Computed values

| crystal | space group | system | method | result |
|---|---|---|---|---|
| CoB | Pnma | - | DFT-PBE | longest Co–neighbour distance in the first coordination sphere 2.149 Å |
| NiPtCoFe | Pmmm, no. 47 | - | DFT-PBEsol | longest Co–neighbour distance in the first coordination sphere 2.578 Å |
| NiCoFe3 | Fmm2, no. 42 | -3.6% biaxial strain parallel to (100) | DFT-PBEsol | longest Co–neighbour distance in the first coordination sphere 2.431 Å; (100) out-of-plane strain 6.785 % |
| Ni3CoFe2B6 | Amm2, no. 38 | - | DFT-PBEsol | longest Co–neighbour distance in the first coordination sphere 2.127 Å |
| CuAg2Co | P2/m, no. 10 | -0.8% biaxial strain parallel to (010) | DFT-PBEsol | longest Co–neighbour distance in the first coordination sphere 2.719 Å |
| Ni2CoFe3 | Pmmm, no. 47 | at 7.5 GPa | DFT-PBE | longest Co–neighbour distance in the first coordination sphere 2.505 Å; volumetric strain -3.639 % |
| CoFe7 | Cmmm, no. 65 | - | DFT-PBE | longest Co–neighbour distance in the first coordination sphere 2.464 Å |
| NiCoSi2 | Pmn21, no. 31 | - | DFT-PBE | longest Co–neighbour distance in the first coordination sphere 2.745 Å |